First-principles data

ZnIn2Te4 (Fd-3m)
functional: PBE
remark: doubtful
DOS near EF (about ±0.4 eV): 0.158 states/eV per atom

cubic K3W4O12 (No. 229), ε_[001] = -2%, uniaxial
functional: r2SCAN
DOS near EF (about ±0.4 eV): 0.171 states/eV per atom

monoclinic FeNi2ZnAl2 (No. 6), ε_[001] = -1%, uniaxial
functional: PBE
DOS near EF (about ±0.4 eV): 0.601 states/eV per atom
electron spin polarization in an energy window around EF: -12.61 %
maximum atom-resolved spin moment: 0.750 Bohr magnetons
ΔE vs. the undeformed cell: 0.619 meV per atom
uniaxial normal stress (compression negative): -1.705 GPa

orthorhombic MoCoB (No. 62), under biaxial strain of -1% in the (010) plane
functional: LAK
DOS near EF (about ±0.4 eV): 0.457 states/eV per atom